Calculated properties

With TASK, we obtain for B_C with added H near the interface of SiO2 on the 4H polytype of SiC, (11-20) face (d = 2.2 Å into 4H-SiC from interface 1) (remark: one site in one model; one charge is only metastable; the passivant doesn't stay bonded at the defect; includes a wider rearrangement of the stack; its depth differs with its charge; the same calculation in HSE06 missed its lab check) a +4/+3 trap level above the valence band edge of 4H-SiC of -0.26 eV, a +3/+2 trap level above the valence band edge of 4H-SiC of -0.40 eV, a +2/+1 trap level above the valence band edge of 4H-SiC of -0.60 eV and a +2/0 trap level above the valence band edge of 4H-SiC of -0.26 eV.